| Compound | Symmetry | Case | Functional | Density of states within about 0.4 eV of the Fermi level [states/eV per atom] |
|---|---|---|---|---|
| B2 ruthenium monosilicide | - | - | SOGGA | 0.148 |
| monoclinic Sn3Ge2Si7 | Cm | - | GGA-PBEsol | 0.130 |
| triclinic La6As3TeSe2 | P-1 | point defect Cl_Se, 1 out of 6 | HSE | 0.349 |
| tetragonal Pd5InGe | P4/mmm | - | r2SCAN-L | 0.380 |